Computed values

With r2SCAN, we obtain for an ordered alloy with Mo on 1 of 16 W sites in tungsten (Im3̄m, #229) (neutral W15Mo cell of symmetry Pm-3m) (remark: good to about 1 Å³) a volume difference from the pure host crystal per molybdenum atom of -0.3 Å3.